Computed values

PBEsol gives Cl substituting for O (4-fold site) in Ca5Ir3O12 (space group P-62m) (1 in 24) a DOS within ~0.4 eV of EF of 0.513 states/eV per atom.

OFR2 predicts that B2 RuAl has a DOS within ~0.4 eV of EF of 0.761 states/eV per atom.

r2SCAN predicts that In2GaPAs2 (space group Pm) has an a-axis length of 7.213 Å, a b of 4.168 Å and a c of 10.24 Å.

r2SCAN+SOC gives Ti5Te(1 0 0) (space group Cmmm) (d_slab = 4.0 Å) a DOS within ~0.2 eV of EF of 1.325 states/eV per atom.

HSE06 predicts that RhCo(1 1 0) (space group P4mm) (d_slab = 5.5 Å) has a DOS within ~0.2 eV of EF of 0.405 states/eV per atom, a spin polarization P close to the Fermi level of -34.53 % and a largest local magnetic moment (spin contribution) of 2.423 μB.

HSE06 gives V2SnO6 (space group P-31m) a largest local magnetic moment (spin contribution) of 0.967 μB.

MS0 gives CaGeSeO6 (space group P312) (remark: doubtful) a directionally averaged hole effective mass (harmonic mean) of 5.557 m0.

PET-OMat-S (machine-learned potential) gives lead replacing thallium in Na2AgTlF6 (space group R3) (substitution level 1/4) an energy of substitution of -1.0 eV.

r2SCAN+rVV10 predicts that Zr2Ge (space group P-62m) (remark: doubtful: it includes the strain energy of another functional's geometry) has a formation enthalpy of -0.8 eV/atom.

r2SCAN predicts that In3PSb2(11-20) (space group P-3m1) (d_slab = 8.0 Å) has a calculated Eg of 0.0 eV.

PBEsol gives Ni3Cu2Ga(1 0 0) (space group Cmmm) (d_slab = 7.3 Å) a vacuum work function of 4.9 eV.

r2SCAN+SOC gives NdAsO4 (space group I4_1/a) a largest local magnetic moment (spin contribution) of 2.663 μB and a max. abs. orbital moment on a single atom of 0.565 μB.

PBEsol gives Fe5Pd7(1 0 0) (space group C2/m) (d_slab = 6.6 Å) a vacuum work function of 4.5 eV.

PBEsol gives Ag2Cr2TiSe6(10-10) (space group P-31m) (d_slab = 10.8 Å) a ⟨dNN⟩ of 2.471 Å, a film thickness measured between the outermost atomic centers of 9.507 Å and a shortest interatomic distance of 2.375 Å.

vdW-DF-C09 gives YScIr(0 0 1) (space group Pnma) (d_slab = 4.3 Å) a DOS within ~0.2 eV of EF of 0.720 states/eV per atom.

rev-vdW-DF2 predicts that LaPtGa2Al(1 0 0) (space group Imm2) (d_slab = 8.5 Å) (remark: doubtful: it includes the strain energy of another functional's geometry) has a surface energy γ of 1.4 J/m².

r2SCAN gives lutetium replacing tin in fluorite-type PtSn2 (substitution level 1/16) an energy of substitution of -2.1 eV.

MACE-MPA-0 (machine-learned potential) predicts that neutral tantalum on the tungsten site (site 2 of 2) in TaW3Se8 (space group Imm2) (24 atoms per supercell, pure elements as reference) (remark: doubtful: it includes the strain energy of another functional's geometry) has a defect formation enthalpy ΔHf of -0.7 eV.

HSE06 predicts that Se substituting for As (next to 1 Al and 3 Ga) in Ga3Al3P4As2 (space group Pm) (1 in 4) has a calculated maximum gap around the Fermi energy of 1.858 eV and a calculated energy of the lowest unoccupied state relative to the highest occupied state of 0.000 eV.

HSE06 gives phosphorus replacing oxygen (site 1 of 3) in Al2O3 (space group P2_1/c) (8.33% P doping) a calculated energy of the lowest unoccupied state relative to the highest occupied state of 0.000 eV.

PBEsol predicts that a (010) film of CaMg2Cu2 (about 9 Å thick (on the ordered crystal's own axes), with In for the outermost Mg) has a vacuum work function of 3.7 eV.

PBEsol predicts that CdS (space group Cm) has an a-axis length of 7.144 Å, a b of 4.129 Å, a c of 20.33 Å, a volumetric mass density of 4.835 g/cc, a ⟨dNN⟩ of 2.525 Å and a mean nearest-neighbour (NN) distance of cadmium for a coordination number of 4 of 2.526 Å. As measured, CdS (greenockite, P63mc) has a density of 4.8 g/cm³ (specific gravity of mineral).

MS-PBEl predicts that SrCaSi (space group F-43m) has an electron effective mass m* of 0.50 m0.

MS-PBEl predicts that a neutral vacant strontium site in SrMg5 (space group P4/mmm) (54-site supercell) has a DOS within ~0.4 eV of EF of 0.505 states/eV per atom.